First-principles data

* MgTiO3 (magnesium titanium oxide) (P-1, No. 2): r2SCAN second-order elastic constant C24 -6.2 GPa, second-order elastic constant C25 -12.5 GPa, second-order elastic constant C26 34.3 GPa, second-order elastic constant C34 -2.9 GPa, second-order elastic constant C35 1.6 GPa, second-order elastic constant C36 7.1 GPa